Simulation summary

Crystal & Symmetry & Functional & Result \\
\hline
PdPbS$_4$ & C2/m & optB86b-vdW & density of electronic states g(E) within roughly 0.2 eV on either side of the Fermi level 0.070 states/eV per atom \\
PdGeSe$_4$ & P2/m & LDA (VWN) & density of electronic states g(E) within roughly 0.2 eV on either side of the Fermi level 0.236 states/eV per atom \\
TaAgCu$_4$ & F-43m & DFT (LDA) & density of electronic states g(E) within roughly 0.2 eV on either side of the Fermi level 0.243 states/eV per atom \\
BaZnCd$_3$ & I4mm & WC & density of electronic states g(E) within roughly 0.2 eV on either side of the Fermi level 0.699 states/eV per atom \\
3R-niobium disulphide & - & DFT (LDA) & density of electronic states g(E) within roughly 0.2 eV on either side of the Fermi level 0.879 states/eV per atom; average Fermi velocity 2.561 10⁵ m/s \\
Ga2MoVTa2 & #115 & DFT (PBEsol) & density of electronic states g(E) within roughly 0.2 eV on either side of the Fermi level 0.398 states/eV per atom \\
BaAl$_2$PtAu & I4mm & r²SCAN+SOC & density of electronic states g(E) within roughly 0.2 eV on either side of the Fermi level 0.508 states/eV per atom \\
La$_2$Rh$_3$Zn & R-3m & DFT (r2SCAN) & density of electronic states g(E) within roughly 0.2 eV on either side of the Fermi level 0.450 states/eV per atom; polarization-averaged intraband plasma energy 3.908 eV; ω$_p$ (basal plane) 3.743 eV; c-axis Drude plasma frequency 4.219 eV; bulk resistivity × MFP, directional mean 16.28 10⁻¹⁶ Ω m²; ab-plane ρ × λ 17.39 10⁻¹⁶ Ω m² \\